DFT results

[DFT-r2SCAN] RhSi (Pnma), dissolved W, rich limits set by the pure elements or spontaneous vacancies, ignoring other compounds (remark: not checked against measurements): equilibrium Ea for interstitial diffusion from the ground-state site, Rh-rich = 3.72 eV, equilibrium Ea for interstitial diffusion from the ground-state site, Si-rich = 4.83 eV
[ωB97M-V/SMD//B3LYP-D4] aqueous Si-O scission with F⁻ as the etching species (SiF₃-OSiH₃ cluster for SiO₂), plus 2 explicit H2O, etchant conc. 1 M, proceeding associatively (remark: this method missed its lab check; no saddle was found, so a constrained structure stands in for it): relative Gibbs energy of TS1 (Si-F formation, 25 °C, separated reactants taken as zero) = 24.2 kJ/mol
[HISS] vacancy on the C site near the SiO₂-on-4H-SiC(11-20) interface, 0.7 Å into the 4H-SiC from interface 1, at a site bonded to 4 Si, Fermi level at the VBM of 4H-SiC, against graphite (remark: one site in one model; the defect moves or rebonds away from this site; includes a wider rearrangement of the stack; not checked against measurements): formation energy for a defect charge of 0 = 2.82 eV
[DFT-HSE06] m-HfO₂, Ba–Li complex (Ba_Hf–Liᵢ), charge 0, spin 1/2, about C1 symmetry, nucleus: O with 3 Hf at 2.04 to 2.12 Å, 2.63 Å from the atom with the most spin (remark: this charge is never the stable one): isotropic part of the ¹⁷O hyperfine tensor = -7.26 MHz, A_dip(¹⁷O) (A∥ = A_iso + 2A_dip) = -4.72 MHz, e²qQ/h for ¹⁷O = -0.72 MHz, EFG asymmetry parameter η = 0.62, Voronoi spin population of the atom = 0.025 electrons, Ns↑ − Ns↓ in the atom's PAW sphere = 0.001 electrons